{"compound": "PdSnSe3", "system": "P-for-Se substitution (next to 3 Pd) in a sheet, on 1 of 12 sublattice sites", "method": "PET-OMat-S (machine-learned potential)", "substitution energy [eV]": 0.4}